First-principles data

Bis(ethylcyclopentadienyl)ruthenium adsorbed on a full inhibitor layer of butyl(dimethylamino)dimethylsilane (bound by SiMe2(nBu)(NMe2) + H* → SiC6H15* + C2H7N; 2.1 per nm²), less one molecule per cell, on a-SiO<sub>2</sub> (4.1 OH/nm²) (1.45 nm² surface unit cell) was studied in transition-state theory on optB88-vdW//r2SCAN+rVV10 (remark: not checked against measurements; one patch of a glass that a learned potential made; the slab has a lower form; with estimated vibrations), where its Arrhenius activation energy of molecular desorption (250 °C) equals 1.28 eV, its log10 of the rate constant of molecular desorption in s⁻¹ (150 °C) equals 2.9, its log10 of the rate constant of molecular desorption in s⁻¹ (250 °C) equals 5.9 and its log10 of the rate constant of molecular desorption in s⁻¹ (350 °C) equals 7.8.
Within transition-state theory on HSE06-D3(BJ)//r2SCAN+rVV10, Mo(CO)6 adsorbed on a full inhibitor layer of hexafluoroacetylacetone (enol) (bound by Hhfac + NH2* → C5HO2F6* + NH3; 1.7 per nm²), less one molecule per cell, on a-Si<sub>3</sub>N<sub>4</sub> with 4.3 NH<sub>2</sub>/nm² and 4.3 NH/nm² (1.16 nm² surface unit cell) (remark: not checked against measurements; one patch of a glass that a learned potential made; the slab has a lower form; with estimated vibrations) is found to have a Arrhenius activation energy of molecular desorption (250 °C) of 0.62 eV, a log10 of the rate constant of molecular desorption in s⁻¹ (150 °C) of 9.0, a log10 of the rate constant of molecular desorption in s⁻¹ (250 °C) of 10.4 and a log10 of the rate constant of molecular desorption in s⁻¹ (350 °C) of 11.4.